Calculated properties

Within PET-OMAD-S (machine-learned potential), Zr8Mo4CN3 [P-3m1] (4 GPa) is found to have a volume per atom of 15.2 Å³/atom.